Simulation summary

r²SCAN with semicore states run on amorphous ternary oxide containing indium and gallium in a mole ratio of 2 to 1, In atom (bonded to 5 O at 2.06 to 2.24 Å) (the lower in coupling of 2 such), defect-free, quenched sample 4 (remark: such values missed their lab check, which had only other elements; a learned potential made the glass) finished: ¹¹⁵In quadrupolar coupling constant C_Q = -208 MHz
r²SCAN run on amorphous ternary oxide containing indium and zinc in a mole ratio of 1 to 1, In atom (bonded to 6 O; 2.70 Å from the defect) at interstitial H (charge +1; as a hydroxyl; nearest metals In at 2.4 Å, Zn at 2.4 Å, In at 2.7 Å, Zn at 2.7 Å and In at 2.7 Å) (remark: such values missed their lab check, which had only other elements; a learned potential made the glass) finished: ¹¹⁵In quadrupolar coupling constant C_Q = -133 MHz, EFG asymmetry parameter η = 0.15